crystal & space group & functional & result \\
\hline
La2CuAl3 & Fmmm & r2SCAN meta-GGA & copper electric field gradient (V_zz) 6.81 ×10²¹ V/m²; η_Q(Cu) 0.04; unsigned quadrupole coupling constant (QCC) of Cu 36.2 MHz; highest nuclear quadrupole resonance frequency of copper 18.1 MHz \\
SrLaGe2 & Pmc21 & r2SCAN meta-GGA & strontium electric field gradient (V_zz) 2.26 ×10²¹ V/m²; η_Q(Sr) 0.27; unsigned quadrupole coupling constant (QCC) of Sr 16.6 MHz; highest nuclear quadrupole resonance frequency of strontium 2.76 MHz; lanthanum electric field gradient (V_zz) 8.82 ×10²¹ V/m²; η_Q(La) 0.22 \\